| Compound | Space group | Case | Theory | Remark | Work function [eV] |
|---|---|---|---|---|---|
| La2AuZnSi2 (11-20) surface | P-6m2 | d_slab = 4.3 Å | GGA-PBEsol | - | 3.48 |
| Ti2ZnAl (110) surface | P4/mmm | d_slab = 3.9 Å | HSE | - | 3.88 |
| HfTaS2TeSe | - | 2D sheet | optB86b-vdW | - | 4.96 |
| HfTiSi (010) surface | Pnma | d_slab = 7.3 Å | optB88-vdW | - | 4.00 |
| IrCo2NiGa4 (11-20) surface | R-3m | d_slab = 8.2 Å | r²SCAN | - | 4.84 |
| Ag5Se (10-10) surface | P-62m | d_slab = 13.1 Å | r²SCAN | - | 4.99 |
| Nb2Ru | - | thin (001)-oriented layer, approximately 10 Å thick, with V on the outermost Nb sites | r²SCAN | - | 3.86 |
| zirconium monosulfide (ZrS) | - | thin (100)-oriented layer, approximately 9 Å thick, with Se on the outermost S sites | GGA-PBEsol | - | 3.58 |
| ordered Mg0.5Zn0.5Pd (110) surface | P4/mmm | d_slab = 6.2 Å | GGA-PBEsol | - | 4.27 |
| PuRh3 (111) surface | Pm-3m | d_slab = 4.5 Å | SOGGA | - | 3.94 |
| BaIrIn2 (11-20) surface | R3m | d_slab = 4.7 Å | LDA | - | 2.62 |
| RhPt2Al4 (0001) surface | R-3m | d_slab = 13.7 Å | optB88-vdW | - | 4.45 |
| AuCu5 | Cmmm | (100) surface, 7.3 Å film | rMS-RPBEl | doubtful: the k-mesh, or the interpolation on it, may be too coarse | 4.48 |
| LaYO2 | - | thin (11-20)-oriented layer, roughly 13 angstroms thick, using the ordered phase's crystallographic axes, outermost lanthanum atoms replaced by scandium | r²SCAN | - | 2.56 |
| Zr3C | - | thin (11-20)-oriented layer, approximately 8 Å thick, with Ta on the outermost Zr sites | r²SCAN | - | 3.50 |
| ThPtAl (10-10) surface | P-62m | d_slab = 12.5 Å | r²SCAN+SOC | - | 2.97 |
| RhPt2B (100) surface | Pmmn | d_slab = 6.9 Å | r²SCAN | - | 4.91 |
| SrSiV2O8 (11-20) surface | P-3 | d_slab = 7.9 Å | GGA-PBEsol | - | 5.65 |
| Hf2Co2Zn | - | thin (010)-oriented layer, roughly 10 angstroms thick, using the ordered phase's crystallographic axes, outermost cobalt atoms replaced by nickel | HSE | - | 3.85 |
| ZrTi2Nb2N5 (110) surface | I4mm | d_slab = 4.4 Å | GGA-PBEsol | - | 2.98 |
| WCrB2 | I41md | (110) surface, 5.3 Å film | r²SCAN | - | 4.86 |
| Sc3Se (110) surface | I-4 | d_slab = 7.8 Å | HISS | doubtful: the result may have an error that comes from the set-up or the analysis | 2.71 |
| VSn2 | I4/mcm | (101) surface, 10.3 Å film | BEEF-vdW | - | 4.46 |
| CrCo5 | - | thin (100)-oriented layer, around 7 Å thick, {110} surface in the parent cubic setting, substitutional Rh on the outermost Co sites | r²SCAN | doubtful | 4.60 |
| YScCu2Ga2 (11-20) surface | P-3m1 | d_slab = 4.2 Å | HSE12 | - | 3.79 |
| Y2SnN (10-10) surface | P6_3/mmc | d_slab = 15.1 Å | r²SCAN | - | 3.35 |
| GeSbTe3 | - | 2D sheet | HLE17 | doubtful: the run may have ended in a false, metastable or unconverged electronic or spin state | 6.35 |
| ScAu3 (100) surface | Pmmn | d_slab = 9.6 Å | WC | - | 4.27 |
| LaAuAs | - | thin (11-20)-oriented layer, roughly 9 angstroms thick, using the ordered phase's crystallographic axes, outermost gold atoms replaced by silver | rev-vdW-DF2 | - | 4.04 |
| AgBrCl | P2_1/m | 2D sheet, 1 ML | r²SCAN+D3(BJ) | - | 6.75 |
| ScCu2Al (110) surface | Fm-3m | d_slab = 6.5 Å | r²SCAN | - | 4.00 |
| Ti6RuCu5 (010) surface | Cmm2 | d_slab = 13.1 Å | LDA | - | 4.05 |